* Zr substituting for Hf at the (011) twin boundary in monoclinic HfO2, charge 0, one solute atom per 1.13 nm²: GGA-PBEsol (remark: not checked against measurements) min E$_{seg}$ vs. substitutional solute in bulk HfO$_{2}$ (E$_{seg}$ < 0: segregation favored) -0.07 eV